DFT results

Q: What does PBEsol give for Fe at the As position in enargite AsCu₃S₄ (1/4 substitution)?
A: The cell length a is 7.290 Å, the lattice parameter b is 6.308 Å, the unit-cell edge length c is 6.078 Å, the avg. dopant–NN distance (4 neighbors) is 2.168 Å and the per-atom volume change ΔV/V0 is -1.296 %.

Q: What does PBEsol give for Ag₃Cu₂ [P4/mmm, no. 123]?
A: The compression modulus is 134 GPa.

Task: estimate the r²SCAN result for the (001) surface of MgTi4O8 [F-43m] (4.2 Å film).
Answer: work function φ 3.15 eV

Q: What does AM05 give for RhTeY [F-43m, no. 216]?
A: The average volume per atom is 22.2 A^3/atom.

Task: estimate the vdW-DF-C09 result for Mg₂N₃Ta [C2/c, no. 15] (remark: doubtful: it includes the strain energy of another functional's geometry).
Answer: heat of formation -1.46 eV per atom

Q: What does PET-OMat-S (machine-learned potential) give for Zr at the Hf position in Ba₂HfLaO₆ [C2/m, no. 12] (1/4 substitution)?
A: The substitution energy is 0.43 eV.

Task: estimate the PBEsol result for AlIn8As9 [Cm] (close pair).
Answer: pair binding energy (negative = bound) -0.002 eV

Task: estimate the HSE06 result for Pd at the Zn position in tetragonal spinel O₄V₂Zn (1/4 substitution) (remark: not the ground state).
Answer: electronic DOS in a window of about ±0.4 eV centered on the Fermi energy 0.009 states/eV per atom, total spin magnetic moment of the cell 14 μB and largest on-site spin moment 1.637 μB

Task: estimate the GAM result for a (010)-oriented InN₃Sc₂ surface [C2/c, no. 15] (9.6 Å thick film).
Answer: ionization energy 4.11 eV

Task: estimate the r²SCAN+rVV10 result for a neutral N interstitial defect in C₄Si₂Ta₃Ti₃ [P-3m1, no. 164] (48-atom host supercell, chemical potentials taken from the elemental phases) (remark: doubtful: it includes the strain energy of another functional's geometry).
Answer: formation energy E_f -1.35 eV

Q: What does r²SCAN-L give for Cl at the O position (next to 2 Cu) in dicalcium cuprate (Ca₂CuO₃) [Immm, no. 71] (1/15 substitution)?
A: The electronic DOS in a window of about ±0.4 eV centered on the Fermi energy is 0.162 states/eV per atom.

Q: What does PET-OMat-S (machine-learned potential) give for YCo2AlC [Cmcm]?
A: The min. optical phonon freq. at Γ (imag. as negative) is 125.0 cm-1.

Task: estimate the rev-vdW-DF2 result for a neutral Rh antisite on the vanadium site in Hf₂RhV₃ [R-3m, no. 166] (24-atom host supercell, chemical potentials taken from the elemental phases) (remark: doubtful: it includes the strain energy of another functional's geometry).
Answer: formation energy E_f -1.01 eV

Q: What does rVV10 give for an isolated sheet of ordered MoSe₀.₅Te₁.₅ [Pm, no. 6] (3L)?
A: The electronic DOS in a window of about ±0.2 eV centered on the Fermi energy is 0.311 states/eV per atom.

Q: What does MACE-MPA-0 (machine-learned potential) give for AlHf₄P [I422, no. 97]?
A: The heat of formation is -0.65 eV per atom.

Q: What does PET-MAD-S 1.6 (machine-learned potential) give for Pb substituting for In (site 1 of 2) in In4GaAl3Sb8 [R3m] (1 in 8)?
A: The substitution energy is 0.82 eV.

Task: estimate the r²SCAN result for B at the C position (next to 6 Hf) in C₅Hf₂Ta₄ [C2/m, no. 12] (1/15 substitution).
Answer: electronic DOS in a window of about ±0.4 eV centered on the Fermi energy 0.324 states/eV per atom

Task: estimate the r²SCAN-L result for Cd at the Al position in Al₂Hf₆Pt [P-62m, no. 189] (1/6 substitution) (remark: doubtful: it includes the strain energy of another functional's geometry).
Answer: substitution energy 1.42 eV

Task: estimate the HLE16 result for AlPSSi [P3m1, no. 156].
Answer: computed smallest valence-to-conduction band gap at the same k-point 2.781 eV

Task: estimate the HSE06 result for a neutral O monovacancy (next to 1 Ta and 2 V) in O₄TaV [I-4m2, no. 119] (30-atom host supercell, chemical potentials taken from the elemental phases) (remark: doubtful: it includes the strain energy of another functional's geometry).
Answer: formation energy E_f 5.87 eV

Task: estimate the LDA result for Zn at the Al position in AlNSc₂ [P6₃/mmc, no. 194] (1/8 substitution) (remark: doubtful: it includes the strain energy of another functional's geometry).
Answer: substitution energy 0.60 eV

Task: estimate the r²SCAN result for a neutral Sc monovacancy (site 1 of 2) in AsSc₃Te₂ [C2/c, no. 15] (36-atom supercell).
Answer: mean outward displacement of first-shell atoms from the defect site -0.001 Å and greatest distance moved by any host atom 0.134 Å

Q: What does BLYP give for CdHgSe₃Zn [P1, no. 1]?
A: The computed widest gap in the density of states around EF is 0.294 eV and the computed energy separation between the highest filled and lowest empty states is 0.294 eV.

Q: What does PBEsol give for a (110)-oriented IrNbTiV surface [F-43m, no. 216] (6.5 Å thick film)?
A: The specific surface energy is 2.74 J m-2.